We ran PBE0-D3(BJ) on r2SCAN+rVV10 geometries on the reaction Si-O + HF → Si-F + H-O of one molecule with one Si-O bond in a-SiO2 (normal density, bond-switching model) (at one 1.62 Å bond picked for a low transition state, with the attacked Si bonded to 4 O, and the leaving O to 2 Si at an angle of 122° to the bond) (remark: barely checked against measurements; the glass is a bond-switching model; probably about 0.2 eV too low, to judge by coupled cluster on molecules; the attacked bond doesn't fully break) and found that its energy of the transition state with respect to the separated reactants (free molecule and glass) is 0.27 eV and its barrier height from the molecule's lowest-energy configuration adjacent to the bond is 0.65 eV.